Q: What does r2SCAN+rVV10 give for a shorted capacitor of wurtzite Al0.67Sc0.33N (0001) on Pt(111) and under W-ended WN(0001) (8 cation planes thick, ordered alloy with zigzag chains of the rarer cation, fcc Pt and NiAs-type WN strained to fit the film, abrupt single-domain model, polarized away from the top interface, planes counted from the interface that the polarization points away from) (remark: not checked against measurements)?
A: The local cation–anion polar displacement normal to the interface at cation plane 1 is 0.60 angstrom, the local cation–anion polar displacement normal to the interface at cation plane 2 is 0.53 angstrom, the local cation–anion polar displacement normal to the interface at cation plane 3 is 0.54 angstrom, the local cation–anion polar displacement normal to the interface at cation plane 4 is 0.55 angstrom, the local cation–anion polar displacement normal to the interface at cation plane 5 is 0.55 angstrom and the local cation–anion polar displacement normal to the interface at cation plane 6 is 0.54 angstrom.

Q: What does r2SCAN+rVV10 give for a short-circuited Ru(0001)/ZrO2(111)/Ru(0001) capacitor with a polar Pca2_1 film (6 cation planes thick, hcp Ru strained to fit the film, abrupt single-domain model, polarization counted from cubic fluorite, with 1/2 H added for each outermost cation at its top interface, polarized away from the top interface, planes counted from the interface that the polarization points away from) (remark: not checked against measurements)?
A: The local cation–anion polar displacement normal to the interface at cation plane 1 is 0.18 angstrom, the local cation–anion polar displacement normal to the interface at cation plane 2 is 0.19 angstrom, the local cation–anion polar displacement normal to the interface at cation plane 3 is 0.18 angstrom, the local cation–anion polar displacement normal to the interface at cation plane 4 is 0.18 angstrom, the local cation–anion polar displacement normal to the interface at cation plane 5 is 0.18 angstrom and the local cation–anion polar displacement normal to the interface at cation plane 6 is 0.23 angstrom.

Task: estimate the r2SCAN+rVV10 result for a wurtzite-phase AlN (0001) layer between two grounded O-terminated RuO2 (101) contacts (8 cation planes thick, rutile RuO2 strained to fit the film, single domain, polarized from bottom to top, with one N moved from the film's outermost layer into the electrode at the bottom interface, one per 50 Å², neutral cell, planes counted from the interface that the polarization points away from) (remark: not checked against measurements; an electrode reconstructed; the vacancy moved or changed its form; the defect may be spread over several sites).
Answer: local cation–anion polar displacement normal to the interface at cation plane 1 0.88 angstrom, local cation–anion polar displacement normal to the interface at cation plane 2 0.55 angstrom, local cation–anion polar displacement normal to the interface at cation plane 3 0.56 angstrom, local cation–anion polar displacement normal to the interface at cation plane 4 0.56 angstrom, local cation–anion polar displacement normal to the interface at cation plane 5 0.56 angstrom and local cation–anion polar displacement normal to the interface at cation plane 6 0.56 angstrom